{"compound": "AlLa2Y", "space_group": "P4/mmm", "method": "OFR2", "V/N [Å³ per atom]": 29.9}
{"compound": "CrSi2", "space_group": "P6422", "method": "HSE06", "calculated band gap [eV]": 1.38, "experimental value": "band gap = 0.3 eV (approximate value)"}
{"compound": "Ba2SrO3", "space_group": "P-3m1", "method": "LDA", "elastic-constant Debye temperature TD [K]": 344.8}
{"compound": "VLiO₂", "space_group": "P6₃/mmc", "method": "r2SCAN", "lattice thermal conductivity (κxx + κyy + κzz)/3 at room temperature [W/(m K)]": 52.23, "phonon thermal conductivity perpendicular to the c-axis at room temperature [W/(m K)]": 73.04, "c-axis component of the lattice thermal conductivity tensor at room temperature [W/(m K)]": 10.61, "isotopically pure lattice thermal conductivity κ_pure at room temperature, averaged over x, y and z [W/(m K)]": 54.53}
{"compound": "Ag₃LiNa₂C₆", "space_group": "R32", "system": "under uniaxial strain of +0.75% in the [112̄0] direction", "method": "PET-MAD-S 1.6 (machine-learned potential)", "V/N [Å³ per atom]": 19.9}
{"compound": "In₂Cd₃O₆", "space_group": "R3m", "system": "fixed Mg₃In₂O₆ cell", "method": "HSE06", "calculated direct band gap [eV]": 1.631}
{"compound": "BiLi₂SbSe₄", "space_group": "P2/m", "method": "r2SCAN", "me* [m_e]": 0.21}
{"compound": "Ga₂Zn₃Se₆", "space_group": "R3", "system": "uniaxial strain ∥ [0001]: +2%, transverse dimensions constant", "method": "SG4", "strain energy per atom [meV per atom]": 2.623, "applied uniaxial stress (σ > 0 for tension) [GPa]": 1.956}
{"compound": "Pb6HgSe7", "space_group": "I4/mmm", "method": "PBEsol", "lowest zone-center optical phonon frequency (negative if imaginary) [cm⁻¹]": -33.97}
{"compound": "InNaCs₂Br₂Cl₄", "space_group": "I4/mmm", "method": "r2SCAN", "me* [m_e]": 0.43}
{"compound": "HgMgSi₂Sb₄", "space_group": "I4̄", "method": "HSE06", "calculated band gap [eV]": 0.86}
{"compound": "ZrYTe", "space_group": "P4/nmm", "system": "fixed ScZrTe cell", "method": "r2SCAN", "electrical resistivity at 300 K [μΩ-cm]": 21.0}
{"compound": "InLuB₂O₆", "space_group": "R3̄", "method": "LDA", "V/N [Å³ per atom]": 10.5}
{"compound": "Ag₃SbO₄", "space_group": "R3c", "method": "revTPSS", "D(E) averaged from about 0.4 eV below to about 0.4 eV above EF [states/eV per atom]": 0.403}
{"compound": "Zr₅HfAs₈", "space_group": "I4̄", "method": "r2SCAN", "ρ [g/cc]": 7.556, "mean nearest-neighbour distance [Å]": 2.775, "a-axis length [Å]": 8.154, "lattice parameter c [Å]": 8.158, "mean Hf–neighbor distance (8 nearest neighbors) [Å]": 2.810, "mean Zr–neighbor distance (8 nearest neighbors) [Å]": 2.826}
{"compound": "InCuPdHf", "space_group": "F4̄3m", "method": "r²SCAN+rVV10", "D(E) averaged from about 0.2 eV below to about 0.2 eV above EF [states/eV per atom]": 0.356, "average vF [10⁵ m/s]": 5.453}